DFT results

r2SCAN+rVV10 gives K$_{5}$Cu$_{2}$Cd$_{4}$W$_{4}$Te$_{8}$Cl$_{15}$ in R3 a density of 5.18 g/cm³, an energy above competing phases of 57 meV/atom and a cohesive energy of 3.52 eV/atom.
r2SCAN gives Au$_{3}$InO$_{6}$ in R$\bar{3}$ a density of 10.28 g/cm³, an energy above competing phases of 98 meV/atom and a cohesive energy of 3.47 eV/atom.
r2SCAN predicts that rock-salt NdO has a density of 8.37 g/cm³ and a states at Fermi level of 0.387 per eV per atom.
r2SCAN+rVV10 gives Cs$_{7}$NbBi$_{2}$Sb$_{2}$ in Pmn2$_{1}$ a density of 4.93 g/cm³, an energy above competing phases of 53 meV/atom and a cohesive energy of 2.42 eV/atom.
r2SCAN predicts that Ti$_{2}$GeO$_{6}$ in Pnnm has a density of 4.84 g/cm³, an energy above competing phases of 12 meV/atom and a cohesive energy of 6.16 eV/atom.
r2SCAN+rVV10 predicts that Ba$_{2}$GaBi$_{2}$P$_{2}$ in Cccm has a density of 6.33 g/cm³, an energy above competing phases of 76 meV/atom, a cohesive energy of 3.60 eV/atom and a states at Fermi level of 0.43 per eV per atom.
r2SCAN gives ordered Ba$_{0.5}$Sr$_{0.5}$HfO$_{3}$ in Pmn2$_{1}$ a density of 7.96 g/cm³, an energy above competing phases of 13 meV/atom and a cohesive energy of 7.00 eV/atom.
r2SCAN gives ScZrB$_{2}$N in R3m a density of 5.29 g/cm³, an energy above competing phases of 103 meV/atom, a cohesive energy of 6.78 eV/atom and a states at Fermi level of 0.12 per eV per atom.